First-principles data

compound; space group; case; theory; result
LuMnCoSi2; #129; double counting: fixed, bands: pbesol, kelvin: 600; PBEsol+DMFT at 600 K with a fixed double counting, paramagnetic; "paramagnet's gap by DMFT 0.0 eV; lasting local moment by DMFT 1.94 μB; instantaneous local moment by DMFT 2.62 μB"
Bi2O3; P-3m1; -; r²SCAN; electronic permittivity by r2SCAN 7.66
CdI2-type CoO2; -; -; r2SCAN+U; net magnetic moment 0.00 μB/atom
K4Sr4PtTi3Ru4O24; P-43m; -; r²SCAN; net magnetic moment 0.15 μB/atom
BeSn2N2; #4; -; r2SCAN+rVV10; volume 16.2 Å³/atom
AgHf2Se4; #194; -; r2SCAN+rVV10; computed band gap 0.00 eV
SnSiF; #13; treated as non-magnetic; r2SCAN+rVV10; formation energy -1.33 eV/atom
Mn2Pd2H; #64; -; r²SCAN; "shear modulus 47.1 GPa; Young's modulus 126 GPa"